Computed values

[PBEsol+U+V (U and V by linear response)] CsV2HS2 (space group No. 123), element: V: largest moment of an atom by PBEsol+U+V = 1.96 μB
[PBEsol+U+V (U and V by linear response)] Cs4NiO5 (space group No. 2), element: Ni: largest moment of an atom by PBEsol+U+V = 0.93 μB
[PBEsol+U+V (U and V by linear response)] Ni3Cr2O6 (space group No. 12), element: Cr: largest moment of an atom by PBEsol+U+V = 2.58 μB
[PBEsol+U+V (U and V by linear response)] Ac2CoMnO6 (space group No. 12), element: Co: largest moment of an atom by PBEsol+U+V = 2.95 μB
[PBEsol+U+V (U and V by linear response)] Ca2CoRuO6 (space group R-3), element: Co: largest moment of an atom by PBEsol+U+V = 1.53 μB
[PBEsol+U+V (U and V by linear response)] AlVMo2O6 (space group No. 155), element: Mo: largest moment of an atom by PBEsol+U+V = 1.68 μB
[PBEsol+U+V (U and V by linear response)] CoF3 (space group No. 15), element: Co: largest moment of an atom by PBEsol+U+V = 3.04 μB
[PBEsol+U+V (U and V by linear response)] SrCuO2 (space group No. 131), element: Cu: largest moment of an atom by PBEsol+U+V = 0.59 μB
[PBEsol+U+V (U and V by linear response)] rock-salt MnO (space group No. 225), element: Mn: largest moment of an atom by PBEsol+U+V = 4.26 μB
[PBEsol+U+V (U and V by linear response)] Pb2FeWO6 (space group P21/c), element: Fe: largest moment of an atom by PBEsol+U+V = 3.44 μB
[PBEsol+U+V (U and V by linear response)] RbFeSiO4 (space group No. 33), element: Fe: largest moment of an atom by PBEsol+U+V = 3.69 μB
[PBEsol+U+V (U and V by linear response)] MnCuP (space group No. 131), element: Mn: largest moment of an atom by PBEsol+U+V = 4.02 μB
[PBEsol+U+V (U and V by linear response)] Cs2CoMn2S4 (space group No. 122), element: Mn: largest moment of an atom by PBEsol+U+V = 4.31 μB
[PBEsol+U+V (U and V by linear response)] CrBr3 (space group R-3), element: Cr: largest moment of an atom by PBEsol+U+V = 3.14 μB
[PBEsol+U+V (U and V by linear response)] VPS3 (space group No. 148), element: V: largest moment of an atom by PBEsol+U+V = 2.46 μB
[PBEsol+U+V (U and V by linear response)] CsFeBr2F (space group No. 139), element: Fe: largest moment of an atom by PBEsol+U+V = 3.39 μB